Calculations on substitutional iridium on the tin site in rutile SnO$_2$ (P4$_2$/mnm) (charge +1, spin 1, about D2h symmetry, nucleus: Sn with 6 O at 2.06 to 2.07 Å, 4.77 Å from the atom with the most spin, mean of 4 alike) with PBEsol on HSE06 geometries (remark: the isotropic part lacks core polarization) yield an isotropic ¹¹⁹Sn hyperfine coupling constant A$_{iso}$ of 3.06 MHz and an A$_{dip}$(¹¹⁹Sn) (A∥ = A$_{iso}$ + 2A_dip) of -0.21 MHz.